First-principles data

We ran r2SCAN meta-GGA on Ba3In2Ga2Ge4 (space group P-3m1) and found that its plasma frequency is 2.66 eV, its rms Fermi velocity is 5.03 ×10⁵ m/s, its resistivity times mean free path is 37.3 ×10⁻¹⁶ Ω m², its lowest plasma frequency is 1.48 eV, its highest plasma frequency is 3.08 eV and its resistivity times mean free path along best axis is 28.7 ×10⁻¹⁶ Ω m². We ran r²SCAN+rVV10 shifted to the HSE06 gap on InBiS (space group C2/m) and found that its refractive index at 589 nm (perpendicular to the bc plane) is 3.58, its refractive index at 589 nm (along b) is 3.77 and its refractive index at 589 nm (along c) is 3.97. When AlCuCaBa (space group R3m) is calculated with r²SCAN+rVV10, the reflectance (450 nm) is 58 %, the reflectance (550 nm) is 68 %, the reflectance (633 nm) is 69 % and the reflectance (650 nm) is 69 %. We ran r2SCAN meta-GGA on AlPbTeO6 (space group P-31c) and found that its field gradient Vzz (Pb) is -8.05 ×10²¹ V/m², its field gradient's asymmetry (Pb) is 0.00, its field gradient Vzz (Al) is 0.66 ×10²¹ V/m², its field gradient's asymmetry (Al) is 0.00, its quadrupole coupling size (Al) is 2.33 MHz and its highest NQR line (Al) is 0.698 MHz.